When pyrrole adsorbed on amorphous SiO2 with 4.1 OH per nm² (1.45 nm² cell, gas at 10 Pa) is calculated with transition-state theory on ωB97M-V//r²SCAN+rVV10 (remark: not checked against measurements; one patch of a glass that a learned potential made; the reference surface relaxed to a lower form; the slab has a lower form), the log10 θ_eq of the intact molecule at 250 °C, neglecting reactions is -4.2.